DFT results

Q: What does HSE06 give for Mo2PbCaO8 in No. 82?
A: The electron effective mass is 1.76 m0.

Q: What does PBEsol give for BiYSb4O8BrCl in No. 107?
A: The electron effective mass is 0.26 m0.

Task: estimate the r2SCAN result for ZnMgC2N4 in No. 24.
Answer: electron effective mass 0.76 m0

Q: What does PBEsol give for Zn2CaTeO6 in No. 146?
A: The electron effective mass is 0.31 m0.

Q: What does r2SCAN give for Tl2KBr3 in No. 71 (remark: doubtful)?
A: The electron effective mass is 0.49 m0.

Q: What does BLYP+U give for TaCuSrS4 in No. 11 (remark: doubtful)?
A: The electron effective mass is 1.64 m0.

Task: estimate the TM result for VZnO3 in No. 63.
Answer: electron effective mass 1.47 m0

Task: estimate the r²SCAN+D3(BJ) result for an atomically thin sheet of HfSSe in No. 12 (1-layer).
Answer: electron effective mass 0.36 m0

Task: estimate the HSE06 result for CaSrBa2Te4 in No. 10 (remark: doubtful).
Answer: electron effective mass 0.36 m0

Q: What does r²SCAN+D3(BJ)-ATM give for AuKS3 in No. 15?
A: The electron effective mass is 0.84 m0.

Q: What does r2SCAN give for MgGePAs in No. 24?
A: The electron effective mass is 0.40 m0.

Q: What does GAM give for Al5P2AsSb2 in R3m?
A: The electron effective mass is 0.23 m0.

Q: What does LDA give for Sb4S3Se3 in No. 26?
A: The electron effective mass is 0.34 m0.

Q: What does optB88-vdW give for W2Mo3S5Se5 in Cm (remark: doubtful)?
A: The electron effective mass is 0.72 m0.

Task: estimate the r²SCAN+D3(BJ) result for ScSbSe3 in P21/m.
Answer: electron effective mass 0.70 m0

Q: What does HSE06+D3 give for RuPbO3 in No. 11 (remark: doubtful)?
A: The electron effective mass is 1.40 m0.

Task: estimate the HISS result for CoCl3 in No. 12 (remark: doubtful).
Answer: electron effective mass 2.04 m0

Q: What does r2SCAN give for Zn2SrSb2O8 in No. 147?
A: The electron effective mass is 0.40 m0.

Q: What does r2SCAN give for perovskite YGaO3 in Pnma?
A: The electron effective mass is 0.47 m0.

Task: estimate the HSE06 result for Ag4Ga4Se3S5 in P1.
Answer: electron effective mass 0.16 m0

Q: What does HLE17 give for AgBGeO4 in No. 82?
A: The electron effective mass is 0.46 m0.

Task: estimate the r²SCAN+D3(BJ) result for a sheet of Hf3TiS5Se3 in Cm (2 layers).
Answer: electron effective mass 0.56 m0

Task: estimate the PBEsol result for Ga5BAs6 in No. 6 (remark: doubtful: the gap is so narrow that the bands may be inverted).
Answer: electron effective mass 0.06 m0

Q: What does WC give for Ga2Ag2GeO6 in No. 12?
A: The electron effective mass is 0.38 m0.